r2SCAN+rVV10 predicts that La₂MnSnO₆ [Fm-3m, #225] (at 10 GPa) has a density of states within about 0.2 eV of the Fermi energy of 0.239 states/eV per atom, a spin polarisation near the Fermi level of 44.48 % and a highest spin moment of any atom of 3.769 Bohr magnetons.